DFT results

Calculations on a defect pair of a C antisite on the Si site and vanadium incorporated on the Si sublattice in 4H-silicon carbide (4H polytype, charge 0, spin 1/2, on the quasi-cubic site of Si and the quasi-cubic site of Si, about C1 symmetry, nucleus: Si with 4 C at 1.87 to 1.89 Å, 3.14 Å from the atom with the most spin) with r²SCAN on HSE06 geometries yield a Voronoi atomic spin population ρ of 0.012 electrons.
Calculations on a defect pair of In incorporated on the Hf sublattice and interstitial H in monoclinic hafnium oxide (charge -1, spin 1/2, about C1 symmetry, nucleus: Hf with 7 O at 2.04 to 2.24 Å, 3.54 Å from the atom with the most spin) with PBEsol on HSE06 geometries (remark: this charge is never the stable one) yield a Voronoi atomic spin population ρ of 0.016 electrons.
Calculations on In on Si's site next to interstitial Cr in diamond cubic Si in Fd-3m (charge +1, spin 2, about Cs symmetry, nucleus: Cr with 9 Si at 2.52 to 2.85 Å and 1 In at 2.61 Å, part of the defect and with the most spin) with DFT-HSE06 yield a Voronoi atomic spin population ρ of 3.798 electrons, a local s-channel spin population (PAW-sphere projection) of 0.038 electrons, an atomic p spin population ρ_p (PAW sphere) of 0.038 electrons and an atomic d spin population ρ_d (PAW sphere) of 3.541 electrons.
With DD-PBE0 on HSE06 geometries, we obtain for a defect pair of Zn incorporated on the Ga sublattice and Zn incorporated on the Ga sublattice in wurtzite gallium nitride (charge 0, spin 1, about Cs symmetry, nucleus: Ga with 4 N at 1.93 to 1.95 Å, 1.93 Å from the atom with the most spin) (remark: probably depends on the cell's size) a Voronoi atomic spin population ρ of -0.005 electrons.
Calculations on a defect pair of Ag incorporated on the Zn sublattice and an O monovacancy in B4 zinc oxide (charge +2, spin 1/2, about Cs symmetry, nucleus: Ag with 3 O at 2.04 to 2.13 Å, part of the defect and with the most spin) with DD-PBE0 on HSE06 geometries yield a Voronoi atomic spin population ρ of 0.398 electrons.
With DD-PBE0 on HSE06 geometries, we obtain for a defect pair of substitutional As and a vacancy in diamond-cubic germanium in Fd-3m (at the measured lattice, charge -2, spin 1/2, about Cs symmetry, nucleus: Ge with 4 Ge at 2.45 to 2.46 Å, 4.31 Å from the atom with the most spin, mean of 2 alike) (remark: probably depends on the cell's size; sensitive to the k-mesh) a Voronoi atomic spin population ρ of 0.016 electrons.
Calculations on Bi incorporated on the La sublattice in A-type lanthanum oxide (charge +1, spin 1/2, about C3v symmetry, nucleus: La with 7 O at 2.37 to 2.77 Å, 4.67 Å from the atom with the most spin, mean of 3 alike) with PBEsol on HSE06 geometries (remark: this charge is never the stable one) yield a Voronoi atomic spin population ρ of 0.001 electrons.
Calculations on a defect pair of N incorporated on the O sublattice and Si incorporated on the Y sublattice in bixbyite yttrium oxide (charge -1, spin 1/2, on the Y site with 6 O at a mean 2.28 Å, about C1 symmetry, nucleus: Y with 6 O at 2.22 to 2.78 Å, 3.89 Å from the atom with the most spin) with PBEsol on HSE06 geometries (remark: this charge is never the stable one) yield a Voronoi atomic spin population ρ of 0.194 electrons.